Simulation summary

OH-terminated α-cristobalite SiO₂(101) (single silanols, 4.9 nm⁻²), ordered monolayer of the aminosilane C16H34F3NSi (O-H* + R-SiMe2(NMe2) → O-SiMe2R* + HNMe2, R = 12,12,12-trifluorododecyl), surface density 2.45 molecules per nm², 2 in each cell / optB88-vdW on rev-vdW-DF2 geometries (remark: this kind of calculation missed its lab check; such changes were mostly too negative) / change in work function after coating, taken as the vacuum-level step with band bending neglected -0.47 eV
In on As's site near the interface of Al2O3 on In-terminated InAs(001), 5.1 Å into the InAs from interface 1, the upper cation-terminated (001) face of InAs against Al2O3, at a site bonded to 4 In / r2SCAN (remark: one site in one model; shallow levels aren't counted; a stable charge may be missing) / thermodynamically stable charge state for all Fermi levels in the InAs gap 0.00 e
gas-phase electron–TiCl₂(NH₂) collision process yielding the TiCl(NH₂)⁺ fragment ion, a neutral Cl atom and 2 free electrons / PBE0-D3(BJ)//ωB97X-D3(BJ) (remark: not checked against measurements) / Eth (thermochemical, 0 K) 11.95 eV
reactant-side complex (gas-phase protolysis, SiBr₄ + N₂H₄ → SiBr₃NHNH₂ + HBr), multiplicity: singlet / PW6B95-D3(BJ)//ωB97X-D3(BJ) (remark: not checked against measurements) / enthalpy at 298 K with respect to the infinitely separated reactants -28.5 kJ/mol